Computed values

Calculations on TiZrN2 in P-6m2 with HSE06 yield a density of states within about 0.2 eV of the Fermi energy of 0.231 states/eV per atom and a mean Fermi velocity ⟨vF⟩ of 5.884 10⁵ m/s.

With r2SCAN, we obtain for Ge₆Si₃C in R3m (-1.2% biaxial strain in the (0001) plane) a density of states within about 0.2 eV of the Fermi energy of 0.050 states/eV per atom, a ΔE vs. the undeformed cell of 3.869 meV/atom and a mean biaxial stress (tension positive) of -2.593 GPa.

Calculations on SrAsF in Cmcm (on the lattice of BaAsF) with HSE06 (remark: doubtful: the k-mesh, or the interpolation on it, may be too coarse) yield a density of states within about 0.2 eV of the Fermi energy of 0.171 states/eV per atom.

With r2SCAN, we obtain for Fe2CrCSn in P4/mmm a density of states within about 0.2 eV of the Fermi energy of 0.656 states/eV per atom, a DOS spin polarization near EF of -26.81 % and a highest spin magnetic moment among all atomic sites of 2.191 Bohr magnetons.

With LDA, we obtain for Hf₅Bi₄ in I4/m a density of states within about 0.2 eV of the Fermi energy of 1.027 states/eV per atom.

Calculations on Au₇Ag₂ in P-31m with HSE06 yield a density of states within about 0.2 eV of the Fermi energy of 0.212 states/eV per atom.

Calculations on CrPt4AuP in P4/mmm with LDA (VWN) yield a density of states within about 0.2 eV of the Fermi energy of 0.756 states/eV per atom, a DOS spin polarization near EF of 64.57 % and a highest spin magnetic moment among all atomic sites of 3.184 Bohr magnetons.

Calculations on Zr₂Fe₂Cu in C2/c with HISS yield a density of states within about 0.2 eV of the Fermi energy of 0.318 states/eV per atom.

Calculations on TiMoIr2Co4 in Amm2 with AM05 yield a density of states within about 0.2 eV of the Fermi energy of 0.835 states/eV per atom.

With LAK, we obtain for PtCuPTe₂ in Cmc2₁ a density of states within about 0.2 eV of the Fermi energy of 0.189 states/eV per atom.

With AM05, we obtain for Ti₂MoGe₂Si₄ in C222 (+1.5% biaxial strain in the (100) plane) a density of states within about 0.2 eV of the Fermi energy of 0.320 states/eV per atom.

Calculations on IrMgIn3 in Pm-3m with r2SCAN yield a density of states within about 0.2 eV of the Fermi energy of 0.412 states/eV per atom.